First-principles data

Ru/Cu(100) (single Ru adatom, 0.25 ML I) | DFT (PBEsol) (remark: not checked against measurements; the added element's arrangement is assumed) | E_d (hopping, easiest direction): 0.925 eV
a single N adatom on bare TiN(111), ending in Ti | r2SCAN+rVV10 (remark: this method missed its lab check on barriers; the program warned about an electronic state; the slab's magnetism may be an artefact) | E_d (hopping, easiest direction): 0.835 eV
single Ru adatom on Co(0001) with Sn in a quarter of its top layer | RPBE (remark: not checked against measurements; the added element's arrangement is assumed) | E_d (hopping, easiest direction): 0.686 eV | barrier for replacement of a surface-layer atom by the adatom (exchange process): 1.280 eV
Mo/W(2 ML)/Ta(110) (single adatom, pseudomorphic film) | r2SCAN+rVV10 (remark: not checked against measurements; the added element's arrangement is assumed) | E_d (hopping, easiest direction): 0.838 eV
single Cu adatom on W(110) with Au in a quarter of its top layer | r2SCAN+rVV10 (remark: not checked against measurements; the added element's arrangement is assumed) | E_d (hopping, easiest direction): 0.641 eV | barrier for replacement of a surface-layer atom by the adatom (exchange process): 0.465 eV
isolated Co adatom on a pseudomorphic Nb monolayer on Mo(110) | DFT (PBEsol) (remark: not checked against measurements; functionals disagree on its spin; the added element's arrangement is assumed) | E_d (hopping, easiest direction): 0.534 eV
single Mo adatom on Ru(0001) with Si in a quarter of its top layer | RPBE (remark: not checked against measurements; the added element's arrangement is assumed) | E_d (hopping, easiest direction): 0.573 eV